{"formula": "Nb2Fe3Mo", "sg": "R-3m, #166", "xc": "RPA@r²SCAN", "E_form [eV per atom]": -0.02}
{"formula": "Sc3IrZn2", "sg": "P4/mmm", "xc": "r²SCAN-L", "E_form [eV per atom]": -0.64}
{"formula": "Sr2Si3O8", "sg": "C2/m", "xc": "RPA@r²SCAN", "E_form [eV per atom]": -3.04}
{"formula": "Nb3Mo2CrC2N4", "sg": "Cm, #8", "xc": "r2SCAN", "E_form [eV per atom]": -0.56}
{"formula": "Cd2Mg4Se3Te3", "sg": "P3m1, #156", "xc": "MS-B86bl", "E_form [eV per atom]": -0.89}
{"formula": "BaSrCa2S8", "sg": "P422, #89", "xc": "PBEsol+D3(BJ)", "remark": "doubtful: it includes the strain energy of another functional's geometry", "E_form [eV per atom]": -1.61}
{"formula": "HfPSe", "sg": "Immm, #71", "xc": "PET-OMat-S (machine-learned potential)", "E_form [eV per atom]": -1.07}
{"formula": "Na4ZnBi2", "sg": "R-3m", "xc": "HSE06", "E_form [eV per atom]": -0.34}
{"formula": "CuAlO2", "sg": "Pna21", "xc": "TM", "remark": "doubtful: it includes the strain energy of another functional's geometry", "E_form [eV per atom]": -1.90}
{"formula": "V6N", "sg": "P-31m, #162", "xc": "RPA@PBEsol", "remark": "doubtful: it includes the strain energy of another functional's geometry", "E_form [eV per atom]": -0.27}
{"formula": "Ga4NP2As", "sg": "Pmm2, #25", "xc": "PBEsol", "E_form [eV per atom]": -0.26}
{"formula": "Nb2Sn3Te10", "sg": "C2/m, #12", "xc": "rVV10", "E_form [eV per atom]": -0.19}
{"formula": "In4BP5", "sg": "I-4m2", "xc": "MACE-MPA-0 (machine-learned potential)", "E_form [eV per atom]": -0.03}
{"formula": "HgPb4S3Se2", "sg": "I4/mmm", "xc": "HSE06", "E_form [eV per atom]": -0.46}
{"formula": "Ti3Te4", "sg": "C2/m, #12", "xc": "PBEsol", "E_form [eV per atom]": -0.77}
{"formula": "Cd4La3LuPd8", "sg": "R-3m, #166", "xc": "PBEsol", "E_form [eV per atom]": -0.63}
{"formula": "infinite-layer YNiO2", "xc": "HSE06", "remark": "doubtful", "E_form [eV per atom]": -2.40}
{"formula": "Pd5Ag2Sb", "sg": "I4/mmm, #139", "xc": "PET-MAD-S 1.6 (machine-learned potential)", "E_form [eV per atom]": -0.27}
{"formula": "TiCoGe", "sg": "P63mc, #186", "xc": "LDA", "E_form [eV per atom]": -0.67}
{"formula": "VB4", "sg": "Immm, #71", "xc": "RPA@PBEsol", "remark": "doubtful: it includes the strain energy of another functional's geometry", "E_form [eV per atom]": -0.27}
{"formula": "Sb2Al3PAs4", "sg": "Imm2", "xc": "WC", "E_form [eV per atom]": -0.03}
{"formula": "Sc3Pd2Sn4", "sg": "P-6, #174", "xc": "AM05", "E_form [eV per atom]": -0.68}
{"formula": "Au4SnSb", "sg": "P4mm, #99", "xc": "OFR2", "E_form [eV per atom]": -0.02}
{"formula": "Ca2ScAsO6", "sg": "Fm-3m, #225", "xc": "HSE06", "E_form [eV per atom]": -2.71}
{"formula": "Cd4AgAl3", "sg": "P4/mmm, #123", "xc": "PET-MAD-S 1.6 (machine-learned potential)", "E_form [eV per atom]": 0.10}
{"formula": "Cd2Pb2Se3Te", "sg": "P3m1, #156", "xc": "PET-MAD-S 1.6 (machine-learned potential)", "E_form [eV per atom]": -0.55}
{"formula": "HfZr2S3Se3", "sg": "Cm", "xc": "PET-OMat-S+D3(BJ) (machine-learned potential)", "E_form [eV per atom]": -1.51}
{"formula": "In3Ga2P2Sb3", "sg": "C2", "xc": "TPSS", "remark": "doubtful: it includes the strain energy of another functional's geometry", "E_form [eV per atom]": -0.14}
{"formula": "AuAg4", "sg": "Immm, #71", "xc": "HSE06", "E_form [eV per atom]": -0.03}
{"formula": "TiAgCu2", "sg": "Pmm2, #25", "xc": "r²SCAN+rVV10", "remark": "doubtful: it includes the strain energy of another functional's geometry", "E_form [eV per atom]": 0.13}
{"formula": "Rb5AuO2Se", "sg": "P4/mmm, #123", "xc": "SCAN+rVV10", "E_form [eV per atom]": -1.23}
{"formula": "CaIrSn2", "sg": "Cmcm", "xc": "LDA", "remark": "doubtful: it includes the strain energy of another functional's geometry", "E_form [eV per atom]": -0.63}